DFT results

formula	symmetry	method	result
CaSeO4	I41/amd	DFT (r2SCAN)	r2SCAN gap without SOC 4.50 eV
TaMoSb	#129	r2SCAN+rVV10	enthalpy of formation -0.09 eV atom⁻¹